DFT results

PBEsol+SOC run on intermetallic Ti₃Ag₅ (space group Amm2, No. 38) (remark: doubtful: it includes the strain energy of another functional's geometry) finished: ΔH_mix from the P63/mmc end members Ti and Ag = 76.66 meV per atom